FeN2 (Pnnm), Zn substituting for Fe, 1 in 8 | r2SCAN | substitution energy 0.70 eV
MoV$_{2}$B$_{4}$ (Immm), Ga incorporated on the B sublattice (Ga$_{\mathrm{B}}$) (9-fold site), 1 in every 20 substituted | PBEsol (remark: doubtful: it relaxed to a cell whose proportions differ from the given one's by over 8%) | substitution energy 3.23 eV
Sb$_{4}$Te$_{3}$ (R-3m), Zr incorporated on the Sb sublattice (ZrSb) (6-fold site), 1 in every 16 substituted | r2SCAN+SOC (remark: doubtful: it includes the strain energy of another functional's geometry) | substitution energy -1.90 eV
Sc$_{7}$Si$_{2}$Te$_{2}$ (Imm2), P incorporated on the Te sublattice (PTe) (7-fold site), 1 in every 6 substituted | r2SCAN | substitution energy -0.35 eV
Cu$_{4}$Ca$_{2}$SiGe (P-3m1), Li incorporated on the Cu sublattice (LiCu) (next to 3 Cu and 3 Si), 1 in every 16 substituted | HSE06 | substitution energy 0.03 eV
VTi$_{2}$Zr$_{2}$C$_{5}$ (R-3m), P incorporated on the C sublattice (P$_{\mathrm{C}}$) (next to 3 Ti and 3 Zr), 1 in every 20 substituted | LDA (remark: doubtful: it includes the strain energy of another functional's geometry) | substitution energy 0.49 eV
B2 MnNi (Pm-3m), Pt incorporated on the Mn sublattice (PtMn), 1 in every 16 substituted | MACE-MPA-0 (machine-learned potential) | substitution energy -0.32 eV
TaMo3 (P-1), W substituting for Mo (site 3 of 4), 1 in 24 | SG4 (remark: doubtful: it includes the strain energy of another functional's geometry) | substitution energy 0.10 eV
IrMgP (Pnma), Zn incorporated on the Mg sublattice (ZnMg), 1 in every 8 substituted | r2SCAN | substitution energy 1.38 eV
La$_{3}$GeS$_{2}$ (P-3m1), Si incorporated on the Ge sublattice (SiGe), 1 in every 4 substituted | PET-OMat-S (machine-learned potential) | substitution energy 0.40 eV
vacancy-ordered double perovskite Rb2PtCl6 (Fm-3m), Sr substituting for Rb, 1 in 8 | HSE06 (remark: doubtful: it includes the strain energy of another functional's geometry) | substitution energy -1.12 eV
fergusonite-type MoCaO$_{4}$, Ge incorporated on the Mo sublattice (GeMo), 1 in every 4 substituted | r2SCAN-L (remark: doubtful: it includes the strain energy of another functional's geometry) | substitution energy 6.26 eV